rutile tin(IV) oxide, Ca_Sn, charge +1, spin 3/2, about Cs symmetry, nucleus: Sn with 6 O at 2.00 to 2.11 Å, 2.09 Å from the atom with the most spin | r2SCAN on HSE06 geometries (remark: the ground state is unsure; the isotropic part lacks core polarization) | ¹¹⁹Sn isotropic hyperfine parameter 110 MHz | A_dip(¹¹⁹Sn) (A∥ = A_iso + 2A_dip) -0.43 MHz